Calculated properties

When γ-InSe (R3m) with As on 6.25% of the Se sites (1.1×10²¹ cm⁻³) (bulk layered crystal, periodic array of neutral dopants, site beside 3 In (in its layer's lower half, along z), at the undoped r2SCAN+rVV10 lattice, site symmetry 3m, no spin-orbit coupling) is calculated with TASK on r2SCAN+rVV10 geometries (remark: the same calculation in HSE06 missed its lab check; another form is close in energy, and other methods may prefer it), the calculated ΔE_g (undoped host, same hole density, jellium background) is 0.036 eV, the optical band gap widening (undoped host, same hole concentration, jellium background) is 0.928 eV, the optical effective mass of the undoped host with the same number of holes in a jellium background is 0.699 m0 and the bare plasma frequency ω_p of the pristine host at equal hole density in a uniform neutralising background is 1.45 eV.
When hexagonal 2H-MoSe2 (P63/mmc) with Se sites 1% occupied by I (3.2×10²⁰ dopants/cm³) (bulk layered crystal, periodic array of neutral dopants, at the undoped r2SCAN+rVV10 lattice, no spin-orbit coupling) is calculated with r2SCAN on r2SCAN+rVV10 geometries (remark: the same calculation in HSE06 missed its lab check), the calculated shift in band-gap energy when the undoped host is given as many electrons, balanced by a uniform positive background charge is -0.001 eV.
When AlP (F-43m) with C on 3.12% of the P sites (7.6×10²⁰ cm⁻³) (periodic array of neutral dopants, at the undoped r2SCAN lattice, no spin-orbit coupling) is calculated with r²SCAN (remark: the same calculation in HSE06 missed its lab check), the calculated ΔE_g (undoped host, same hole density, jellium background) is 0.027 eV, the optical effective mass of the undoped host with the same number of holes in a jellium background is 0.645 m0 and the bare plasma frequency ω_p of the pristine host at equal hole density in a uniform neutralising background is 1.27 eV.